Relaxed structures from a DFT study of the reaction CH3(g) + H* → CH4(g) (abstraction by a radical) at a surface In atom on H-covered InN(0001)

They can include metastable forms and reference structures, such as a clean host or a free molecule. Learned potentials proposed many of the starting structures, and made any amorphous part.

A slab (B3F9H17In48N48), relaxed in r2SCAN+rVV10 with the first 45 atoms held:
125
Lattice="12.2549 0 0 -6.1275 10.6131 0 0 0 30" pbc="T T F"
F 3.507 1.156 6
F 9.5 2.459 6
F -0.753 3.46 6
F -2.62 4.693 6
F 3.373 5.997 6
F 5.375 6.998 6
F 3.507 8.231 6
F -2.754 9.535 6
F -0.753 10.536 6
B 4.085 0 6.457
B -2.042 3.538 6.457
B 4.085 7.075 6.457
H 10.213 0 6.987
H 1.021 1.769 6.987
H 7.149 1.769 6.987
H 4.085 3.538 6.987
H 1.021 5.307 6.987
H 7.149 5.307 6.987
H -2.043 7.075 6.987
H -5.106 8.844 6.987
H 1.021 8.844 6.987
N 4.085 0 7.997
N 10.213 0 7.997
N 1.021 1.769 7.997
N 7.149 1.769 7.997
N -2.042 3.538 7.997
N 4.085 3.538 7.997
N 1.021 5.307 7.997
N 7.149 5.307 7.997
N -2.043 7.075 7.997
N 4.085 7.075 7.997
N -5.106 8.844 7.997
N 1.021 8.844 7.997
In 2.042 0 8.685
In 8.17 0 8.685
In -1.021 1.769 8.685
In 5.106 1.769 8.685
In 2.042 3.538 8.685
In 8.17 3.538 8.685
In -1.021 5.307 8.685
In 5.106 5.307 8.685
In -4.085 7.075 8.685
In 2.042 7.075 8.685
In -1.021 8.844 8.685
In 5.106 8.844 8.685
N 8.17 0 10.826
N 11.231 1.767 10.848
N 2.046 3.537 10.838
N 8.171 3.538 10.849
N -1.024 5.31 10.849
N -4.082 7.077 10.827
N 2.038 7.079 10.847
N -1.017 8.839 10.848
N 5.108 8.851 10.849
N -4.09 10.61 10.848
N 5.107 1.775 10.862
N 5.107 5.302 10.86
In 10.208 0.001 11.547
In 1.017 1.765 11.533
In 7.158 1.766 11.537
In 1.017 5.31 11.533
In 7.159 5.31 11.538
In -2.046 7.076 11.547
In 4.083 7.083 11.545
In 1.023 8.85 11.546
In 7.15 8.838 11.546
In -2.045 10.605 11.545
In -2.041 3.538 11.559
In 4.081 3.539 11.565
N 1.014 1.762 13.686
N 7.173 1.756 13.693
N 1.013 5.309 13.688
N 7.171 5.319 13.693
N -2.057 7.075 13.699
N 4.079 7.09 13.742
N 7.155 8.828 13.699
N 1.029 8.857 13.699
N -2.048 10.595 13.743
N 4.072 10.612 13.698
N -2.041 3.536 13.755
N 4.074 3.536 13.76
In 5.146 1.752 14.338
In 5.146 5.321 14.343
In 11.242 1.735 14.398
In 1.988 3.536 14.39
In 8.14 3.537 14.398
In -1.014 5.339 14.398
In 2.004 7.078 14.391
In -0.999 8.805 14.395
In 5.127 8.882 14.393
In -4.122 10.607 14.39
In -4.079 7.08 14.458
In 2.049 10.607 14.459
N 1.999 0 16.568
N 8.175 0.002 16.588
N -0.996 1.734 16.577
N 5.147 1.763 16.568
N 1.993 3.538 16.562
N 8.138 3.537 16.578
N -0.998 5.342 16.578
N 5.149 5.315 16.57
N -4.082 7.075 16.587
N 2 7.077 16.568
N -0.995 8.806 16.572
N 5.132 8.886 16.572
In -2.033 3.537 16.906
In 4.06 3.538 16.901
In 4.071 7.109 16.906
In -2.058 10.58 16.908
In 10.194 0.001 17.421
In 7.192 1.749 17.424
In 1.018 1.762 17.421
In 1.019 5.315 17.418
In 7.195 5.327 17.425
In -2.06 7.075 17.418
In 7.16 8.82 17.416
In 1.032 8.87 17.416
H 1.015 8.814 19.149
H -5.111 8.871 19.148
H 10.235 0.012 19.154
H 1.073 1.793 19.154
H 7.075 1.806 19.153
H 1.076 5.277 19.15
H 7.081 5.261 19.155
H -2.02 7.068 19.152
